Cs5AuSOSe [P4mm, no. 99] | r²SCAN | energy of formation: -1.1 eV per atom
LaSeO3F [P-1, no. 2], uniaxial [001] strain of -3% | GGA-PBEsol (remark: doubtful: two programs disagree under PBEsol) | computed band gap: 4.4 eV
Zr2AgGa [P4/mmm, no. 123] | AM05 (remark: without LO-TO splitting) | top optical phonon: 221 cm⁻¹
Sr2Ir2GaSn [P4mm, no. 99] | PET-OMAD-S (machine-learned potential) | energy of formation: -0.5 eV per atom
hexagonal delafossite YCuO2 | TM | volume: 15 Å³ per atom
Nb5TaSn2 [P-4m2] | HSE | computed band gap: 0.0 eV
Hf6PtAl2 [P-62m, no. 189], pressurized to 8 GPa | HSE | volume: 19 Å³ per atom
ordered Cd0.8Zn0.2Se0.2Te0.8 [I-4m2, no. 119], biaxial ε∥ = -1.5%, (001) plane | r²SCAN | lowest optical phonon at the zone centre (negative if imaginary): 28.74 cm⁻¹
Na3Ba2CaP2Sb [Amm2] | HSE | computed band gap: 1.6 eV
wolframite-type ScTaO4 [P2/c, no. 13] | HSE | computed smallest direct gap: 5.834 eV
CuSiSO2 [Pmc21, no. 26], pressurized to 2 GPa | r2SCAN+D3(BJ) | lowest optical phonon at the zone centre (negative if imaginary): 68.42 cm⁻¹
HgZnCdSe3 [Cc], -2% uniaxial strain along [010] | GGA-PBEsol | volume: 26 Å³ per atom
Mo2Cr3Fe [R-3m], -3% uniaxial strain along [11-20] | r²SCAN | lowest optical phonon at the zone centre (negative if imaginary): 131.1 cm⁻¹
IrRu3 [Cmmm, no. 65] | GGA-PBEsol | computed band gap: 0.0 eV
ZnAgSb [P4/nmm, no. 129] | HSE | density of states within about 0.2 eV of the Fermi level: 0.281 states/eV per atom
CsBeAs [P4/nmm] | GGA-PBEsol | volume: 25 Å³ per atom
ReFePt [P3m1, no. 156] | r2SCAN+SOC (remark: not the ground state) | net moment: 0.8 μB per atom
ordered Cd0.875Hg0.125S [P3m1, no. 156] | PET-MAD-S 1.6 (machine-learned potential) | elastic constant C44: 12.02 GPa | Poisson's ratio (Hill average): 0.388 | longitudinal speed of sound in a polycrystal: 3.967 km/s | transverse speed of sound in a polycrystal: 1.695 km/s | elastic Debye temperature: 193.8 K
ordered AlP0.25As0.25Sb0.5 [R3m, no. 160] | GGA-PBEsol (remark: doubtful) | mean electron mass: 0.17 electron masses
Mg4SSe3 [Pm-3m], -1.5% uniaxial strain along [001] | vdW-DF2 | computed band gap: 1.8 eV
RbKCaH4 [I4mm] | BLYP | volume: 21 Å³ per atom
K2NaH2F [Cm, no. 8] | HSE | hole mass (harmonic mean over directions): 3.808 m_e
CrHfWN3 [P3m1, no. 156] | TM | volume: 10 Å³ per atom
SrPb2Se3 [P-3m1, no. 164] | r²SCAN | mean electron mass: 0.21 electron masses
ordered BeHgS0.5Te1.5 [Pmm2, no. 25], biaxial ε∥ = -1%, (001) plane | PET-OMAD-S+D3(BJ) (machine-learned potential) (remark: without LO-TO splitting) | top optical phonon: 518 cm⁻¹
SrGa3Si [I4mm, no. 107] | HSE | elastic constant C11: 60.66 GPa | elastic constant C12: 75.76 GPa | elastic constant C13: 36.03 GPa | elastic constant C33: 115.2 GPa | elastic constant C44: 48.22 GPa
LiZrPtIn [F-43m, no. 216] | WC | mean electron mass: 1.36 electron masses
BeZn4SeTe4 [Imm2, no. 44] | r²SCAN | lowest optical phonon at the zone centre (negative if imaginary): 46.16 cm⁻¹ | mean electronic relative permittivity: 7.393 | long-wavelength refractive index (mean over directions): 2.719
CuGaC4PN3 [R3m, no. 160] | DFT-LDA | mean electronic relative permittivity: 3.082 | long-wavelength refractive index (mean over directions): 1.756 | birefringence (extraordinary less ordinary index): 0.236
Ti7InN2 [Fm-3m, no. 225] | r2SCAN+SOC | density of states within about 0.2 eV of the Fermi level: 1.040 states/eV per atom
Cd4BeS4Se [R3m, no. 160] | PET-OMat-S (machine-learned potential) | lowest optical phonon at the zone centre (negative if imaginary): 26.96 cm⁻¹
VIrO4 [Cmmm, no. 65] | TPSS | computed band gap: 0.0 eV